First-principles data

* tetragonal PdRhCa2 (P4/mmm): r2SCAN meta-GGA states at the Fermi level per eV per atom of its element (Ca 3d) 0.20, states at the Fermi level per eV per atom of its element (Rh 4d) 0.38, states at the Fermi level per eV per atom of its element (Pd 4d) 0.11
* hexagonal GaAu2La (P6_3/mmc): r2SCAN meta-GGA formation energy -0.71 eV per atom
* tetragonal Rh2Ta (I4_1/amd): r2SCAN meta-GGA reflectance (450 nm) 60 %, reflectance (550 nm) 62 %, reflectance (633 nm) 62 %, reflectance (650 nm) 62 %
* trigonal NpPa2O6 (P-3m1): r²SCAN+U computed band gap with spin-orbit coupling 0.00 eV
* trigonal Al2Rh3Mg (P-3m1): r2SCAN meta-GGA bulk modulus 185 GPa
* orthorhombic Al3Cu2Hf3 (Cmcm): r2SCAN meta-GGA mean Bader basin volume (Hf) 16.3 Å³, mean Bader basin volume (Cu) 22.0 Å³, mean Bader basin volume (Al) 14.2 Å³
* orthorhombic IrSc3 (Cmcm): r2SCAN meta-GGA interband ε2 (0.5 eV) 60, interband ε2 (0.75 eV) 43, interband ε2 (1 eV) 38, interband ε2 (1.25 eV) 28, interband ε2 (1.5 eV) 23, interband ε2 (2 eV) 18
* orthorhombic Au5NiMg6 (Cmmm): r2SCAN meta-GGA bulk modulus 92 GPa
* hexagonal InRh2La (P6_3/mmc): r2SCAN meta-GGA states at the Fermi level per eV per atom of its element (La 5d) 0.65, states at the Fermi level per eV per atom of its element (La 4f) 0.034, states at the Fermi level per eV per atom of its element (Rh 4d) 0.49, states at the Fermi level per eV per atom of its element (In 5s) 0.060, states at the Fermi level per eV per atom of its element (In 5p) 0.34
* Ag3RuCl7 (Cm): r²SCAN+rVV10 site moments (Ru) 1.18 μB
* La2RhIr3Sn4 (P-4m2), 193Ir Mössbauer spectrum: r2SCAN meta-GGA mean isomer shift against Ir metal 0.01 mm/s
* Cs2MnRhH6 (P-3m1): r2SCAN meta-GGA site moments (Rh) 0.28 μB